At the optB86b-vdW level, Cl_B in Pt2B (P63/mmc, hexagonal) (1 of 8 replaced) shows a N(E) within ~0.4 eV of E_F of 0.445 states/eV per atom.
At the DFT-LDA level, a sheet of MnSbTe (P3m1) (1 layer) (remark: doubtful: it includes the strain energy of another functional's geometry) shows a ΔE_f of 0.25 eV per atom.
According to r²SCAN, neutral V_Se (site 5 of 5) in Hg3Zn5S3Se5 (P3m1, trigonal) (supercell of 48 atoms) has a calculated widest band gap in the vicinity of the Fermi level of 0.603 eV and a calculated gap between the highest occupied and lowest unoccupied levels of 0.603 eV.
According to r2SCAN+SOC, neutral Ga_i in In5GaN4As2 (Cm, monoclinic) (relative to the pure elements, supercell of 24 atoms) (remark: doubtful: it includes the strain energy of another functional's geometry) has an energy of formation of 2.77 eV.
At the B3PW91 level, Ge8Se2TeS5 (Cm) (remark: doubtful) shows a strong-absorption edge at α = 10 × 10⁴ cm⁻¹ of 1.433 eV, a reflectivity at 589 nm of 57.33 %, a n(589 nm) of 6.456, a 589 nm extinction coefficient of 2.220, a n(193 nm) of 1.159 and a 193 nm extinction coefficient of 2.408.
According to GGA-PBEsol, a (11-20) film of YTlGeBr6 (about 14 Å thick (on the ordered crystal's own axes), with Cl for the outermost Br) has an electron affinity χ of 3.09 eV.
At the r2SCAN+D3(BJ)-ATM level, the (11-20) surface of Ti2Ta2Ru3Cu (R3m) (8.7 Å film) shows a N(E) within ~0.2 eV of E_F of 0.664 states/eV per atom.
According to GGA-PBEsol, Al substituting for Fe in Ba3FeO4 (R-3c) (1 in 4) (remark: doubtful) has a total spin magnetic moment of the cell of 11 μB.
At the MACE-MPA-0 (machine-learned potential) level, FeRh3Al2 (P4/mmm, tetragonal) shows an elastic modulus C44 of 112.7 GPa, a ν_VRH of 0.306, a polycrystalline longitudinal sound velocity of 6.237 km s⁻¹, a transverse acoustic velocity v_T in polycrystalline form of 3.296 km s⁻¹ and a Debye temperature Θ_D from the average sound velocity of 459.7 K.
At the TM level, the (11-20) surface of RaCd2As2 (P-3m1) (9.1 Å film) shows an ionisation energy of 3.73 eV.
At the rVV10 level, AuAg2In (I-4m2, tetragonal) shows a N(E) within ~0.2 eV of E_F of 0.293 states/eV per atom and a Fermi-surface average of v_F of 12.70 10⁵ m/s.
At the GGA-PBEsol level, the (11-20) surface of Ta2BP (P63/mmc) (8.3 Å film) shows a N(E) within ~0.2 eV of E_F of 0.590 states/eV per atom.
At the GGA-PBEsol level, the Nb2Pd (100) surface (Fmmm, orthorhombic) (film 7.2 angstroms in thickness) shows an E_vac − E_F of 3.90 eV.
At the HSE level, Ag4Al3 (R3m, rhombohedral) (remark: doubtful) shows a N(E) within ~0.2 eV of E_F of 0.189 states/eV per atom.
At the DFT-LDA level, neutral Zr_Sc in ScZrZn2 (Fm-3m, cubic) (relative to the pure elements, supercell of 32 atoms) (remark: doubtful: it includes the strain energy of another functional's geometry) shows an energy of formation of 0.10 eV.
At the HISS level, the CuSnSbSe3 (110) surface (P21/m, monoclinic) (film 10.7 angstroms in thickness) shows a calculated energy gap of 1.48 eV.